| Compound | Symmetry | Functional | Remark | Energy of mixing from V2Co3 and V2Pd3 in the Cmcm structure [meV/atom] |
|---|---|---|---|---|
| V8Co3Pd9 | Cm | DFT (r2SCAN) | doubtful: it includes the strain energy of another functional's geometry | -5.105 |